Computed values

PBE predicts that hcp dysprosium in P6_3/mmc, #194 (remark: 4f moments left out) has a spin moment of Dy of 0.00 μB. When it is measured, the ordered moment is 10 μB (hcp, for Dy, approximate).